Computed values

According to r²SCAN molecular dynamics, the recoil ejection of SiF from the surface of (111)-oriented Si slab terminated with one Cl per top atom and then given 0.9 F-for-Cl substitutions per nm² (one run with SiF recoiling as a unit at an initial 7.732 eV along the outward normal, bound to the surface by 3 Si–Si bonds, its Si starting 2.07 Å below the uppermost atom, 1.15 nm² supercell at 0 K) has a normal component of the SiF kinetic energy after 113.59 fs of 0.96 eV and a normal component of the SiF kinetic energy after 139.74 fs of 0.79 eV.